Computed values

When BaBi$_2$ZrO$_6$ in No. 146 is calculated with HSE06, the atomic volume is 16.6 Å³/atom.
When Ti$_2$NiZn$_5$ in No. 139 ((110) in-plane biaxial strain of -1%) is calculated with r²SCAN+rVV10, the atomic volume is 13.6 Å³/atom.
When ordered IrGa$_{0.2}$Al$_{0.8}$ in No. 123 is calculated with PET-OMat-S (machine-learned potential), the atomic volume is 13.8 Å³/atom.
When MoAl$_{12}$ in No. 204 is calculated with EAM (force field), the atomic volume is 18.3 Å³/atom.